Calculated properties

MnFe(PO₄)₂ in Pmn2₁ by r2SCAN+U shifted to the HSE06 gap => long-wavelength refractive index 1.85, optical permittivity ε_opt 3.43, n(589 nm) 1.92, double refraction at long wavelengths 0.087, optical anisotropy Δn (589 nm) 0.107, Abbe number (ν_d) 15
Cs₂ThBr₄Cl₂ in C2/m by r2SCAN+rVV10 shifted to the HSE06 gap => long-wavelength refractive index 1.78, optical permittivity ε_opt 3.18, n(589 nm) 1.82, double refraction at long wavelengths 0.027, optical anisotropy Δn (589 nm) 0.032, Abbe number (ν_d) 33
La₂CBr₂ in R3̄m by r2SCAN+rVV10 shifted to the HSE06 gap => long-wavelength refractive index 2.65, optical permittivity ε_opt 7.02, n(589 nm) 2.46, double refraction at long wavelengths 0.282, optical anisotropy Δn (589 nm) 0.387, threshold energy for direct absorption of 1 per micrometer 1.11 eV
Fe₅O₂F₈ in P2₁ by r2SCAN+U shifted to the HSE06 gap => long-wavelength refractive index 1.79, optical permittivity ε_opt 3.20, n(589 nm) 1.84, double refraction at long wavelengths 0.076, optical anisotropy Δn (589 nm) 0.079, threshold energy for direct absorption of 1 per micrometer 1.60 eV
PbAlBrCl4 in C2/m by r2SCAN+rVV10 shifted to the HSE06 gap => long-wavelength refractive index 1.78, optical permittivity ε_opt 3.18, n(589 nm) 1.83, double refraction at long wavelengths 0.081, optical anisotropy Δn (589 nm) 0.092, Abbe number (ν_d) 25
Na₄CdTeO₆ in C2 by r2SCAN shifted to the HSE06 gap => long-wavelength refractive index 1.76, optical permittivity ε_opt 3.10, n(589 nm) 1.79, double refraction at long wavelengths 0.035, optical anisotropy Δn (589 nm) 0.038, Abbe number (ν_d) 34
Gd₃UO₇ in P1̄ by r2SCAN+U shifted to the HSE06 gap => long-wavelength refractive index 2.04, optical permittivity ε_opt 4.17, n(589 nm) 2.08, double refraction at long wavelengths 0.084, optical anisotropy Δn (589 nm) 0.088, Abbe number (ν_d) 36
C₁₂H₈Br₂CuN₂O₅ in P1̄ by r2SCAN+rVV10 shifted to the HSE06 gap => long-wavelength refractive index 1.76, optical permittivity ε_opt 3.10, n(589 nm) 1.79, double refraction at long wavelengths 0.300, optical anisotropy Δn (589 nm) 0.323, Abbe number (ν_d) 32
ThPo2 in P-3m1 by r2SCAN shifted to the HSE06 gap with spin–orbit coupling => long-wavelength refractive index 3.21, optical permittivity ε_opt 10.3, n(589 nm) 3.16, double refraction at long wavelengths 0.479, optical anisotropy Δn (589 nm) 0.139, threshold energy for direct absorption of 1 per micrometer 1.24 eV
Cs₂Ce₂CdS₆ in C2/m by r2SCAN+rVV10 shifted to the HSE06 gap => long-wavelength refractive index 2.29, optical permittivity ε_opt 5.27, n(589 nm) 2.59, double refraction at long wavelengths 0.235, optical anisotropy Δn (589 nm) 0.440, threshold energy for direct absorption of 1 per micrometer 2.41 eV
hematophanite-type Pb₄Fe₃O₈Br by r2SCAN+U shifted to the HSE06 gap => long-wavelength refractive index 2.47, optical permittivity ε_opt 6.09, n(589 nm) 2.62, double refraction at long wavelengths 0.021, optical anisotropy Δn (589 nm) 0.030, Abbe number (ν_d) 12
Tl₂MoBr₄Cl₂ in C2/m by r2SCAN+U+rVV10 shifted to the HSE06 gap => long-wavelength refractive index 2.30, optical permittivity ε_opt 5.30, n(589 nm) 2.44, double refraction at long wavelengths 0.202, optical anisotropy Δn (589 nm) 0.329, threshold energy for direct absorption of 1 per micrometer 1.76 eV